DFT (r2SCAN) gives a neutral Sc interstitial in Sc2NiIn (P4/mmm) (32-atom cell) a largest displacement of a host atom of 1.230 angstrom.
DFT (r2SCAN) predicts that a neutral Ga interstitial in CaPd2GaGe (P4/nmm) (30-atom cell) has a largest displacement of a host atom of 2.690 angstrom.
DFT (r2SCAN) predicts that a neutral F interstitial in Rb4MoS4 (P-43m) (36-atom cell) has a largest displacement of a host atom of 0.120 angstrom.
DFT (r2SCAN) gives a neutral antimony-on-silver antisite defect (Sb_Ag) in RbK3Ag2Sb2 (Pm) (32-atom cell) a largest displacement of a host atom of 0.414 angstrom.
DFT (r2SCAN) gives neutral hydrogen in an interstitial position (H_i) in Mg2CdZnO4 (Cm) (32-atom cell) a largest displacement of a host atom of 0.395 angstrom.
DFT (r2SCAN) gives the neutral boron self-interstitial (B_i) in Al2BAs3 (Imm2) (30-atom cell) a largest displacement of a host atom of 0.775 angstrom.
DFT (r2SCAN) predicts that the neutral arsenic self-interstitial (As_i) in NaBeAs (P6_3/mmc) (54-atom cell) has a largest displacement of a host atom of 1.177 angstrom.
DFT (r2SCAN) gives a neutral Zr interstitial in Hf2Zr2Co2In5 (P2/m) (33-atom cell) (remark: doubtful: a label or description may not fit the structure that was computed) a largest displacement of a host atom of 2.404 angstrom.
DFT-PBEsol gives a neutral cadmium-site vacancy (V_Cd) in Cs2Cd2SPo2 (C2/m) (28-atom cell) a largest displacement of a host atom of 0.334 angstrom.
DFT (r2SCAN) gives a neutral O vacancy (4-fold site) in Li6PO5Br (F-43m) (52-atom cell) a largest displacement of a host atom of 0.141 angstrom.
DFT (r2SCAN) gives neutral nitrogen in an interstitial position (N_i) in La2PdAgGe2 (P-6m2) (24-atom cell) a largest displacement of a host atom of 0.212 angstrom.
DFT (r2SCAN) predicts that the neutral germanium self-interstitial (Ge_i) in Y2Pt4Al3Ge (P-4m2) (30-atom cell) has a largest displacement of a host atom of 0.545 angstrom.